First-principles data

According to HSE06, Ba5Si8O21 (C2/c) has a calculated band gap of 6.30 eV. According to r2SCAN+rVV10, AgCuCdSiS4 (I-4) has a crystallographic density Dx of 4.50 g/cm^3, a ΔE vs. competing phases of 10 meV per atom and a cohesive energy of 3.81 eV atom⁻¹. According to r2SCAN, the (100) surface of YNi4In6 (I-42m) (no spin) has a surface formation energy of 1.31 J/m^2. According to r2SCAN, Ba3ZnIr2O9 (P63/mmc) has an E_form of -1.94 eV atom⁻¹. According to r2SCAN, Y3GaSi3 (Imm2) has a surface energy of the most stable facet and termination of 1.04 J/m^2 and a work function Φ for the most stable facet and termination of 3.69 eV. According to r2SCAN+D4, BiTeSe (C2/m) has a cell volume per atom of 33.3 Å3/atom. At the derived from a search for surface states (r2SCAN) level, BeAl2SiN4 (Pc) shows a bulk bandgap retention at the surface with a semilocal functional of 61 %. At the vdW-DF-cx level, Sn2As2Te5 (P-3m1) shows an exfoliation energy of 28.5 meV/Å^2, a depth of the highest occupied state below the vacuum level in an isolated layer of 4.606 eV, a net magnetic moment per unit area of a freestanding monolayer of 0 μB per nm², a calculated ΔE (lowest direct gap − fundamental gap, free-standing 1L) of 0.04 eV and a calculated band gap shift of the free-standing single layer relative to the bulk of 0.27 eV. At the r2SCAN level, Hf4CoN2 (Cmcm) shows an E_form of -1.27 eV atom⁻¹. At the the study of a defect (r2SCAN, against HSE06's band edges) level, Ir(Sn) in ZnSn2O5 (Cmcm) shows a defect formation energy at mid-gap under the most favorable growth conditions of 0.82 eV and a defect formation energy at mid-gap on the lowest-energy site under the most favorable growth conditions of 0.82 eV. According to r2SCAN, IrSbSe4 (C2/m) has a compression modulus of 28 GPa. At the r2SCAN level, the (100) surface of Cd3TeSe2 (Imm2) shows a surface formation energy of 0.32 J/m^2.